DFT results

Q: What does DFT-r2SCAN give for the recoil ejection of SiH from the surface of Si(100)-(2×1), with one H on each dimer atom (kick 25° from the outward normal at a random open azimuth to the group SiH as a whole, which has 3 Si-Si bonds to the surface and whose Si lies 1.39 Å below the highest atom, 1.18 nm² cell at 0 K) (remark: this method missed its lab check on differences between elements' cohesive energies)?
A: The unrelaxed removal energy of neutral SiH (all atoms fixed) is 7.10 eV.